{"formula": "SiGeSe4O12", "sg": "P-1", "xc": "SevenNet-l3i5 (machine-learned potential)", "V/N [Å³/atom]": 14.3}
{"formula": "W2Mo2Si7Ge", "sg": "I4mm", "case": "at 1.5 GPa", "xc": "HSE06 hybrid DFT", "V/N [Å³/atom]": 13.4}
{"formula": "Al₄NP₃", "sg": "#156", "xc": "r2SCAN+rVV10", "V/N [Å³/atom]": 17.7}
{"formula": "Si₇C", "sg": "#38", "case": "-2% (010) biaxial strain", "xc": "GGA-PBEsol", "V/N [Å³/atom]": 16.8}